First-principles data

Compound  Space group  Case  Functional  Result
ordered ZnS0.4Te0.6  #119  (100)-oriented surface, film 4.1 angstroms in thickness  hybrid DFT (HSE06)  average nearest-neighbor distance 2.420 Å; film thickness t from the outermost nuclear positions 3.921 Å; shortest interatomic distance d_min 2.244 Å
magnesium iron phosphide MgFe6P4  #187  -  DFT (PBEsol)  ΔEf -0.66 eV/atom
rubidium cadmium arsenide Rb2Cd5As4  #63  In_Cd (site 3 of 3), 1 of 20 replaced  MACE-MPA-0 (machine-learned potential)  ΔE_sub 0.08 eV
BaN6  P21/m  (010) surface, 6.5 Å film  MS1  calculated energy gap 4.25 eV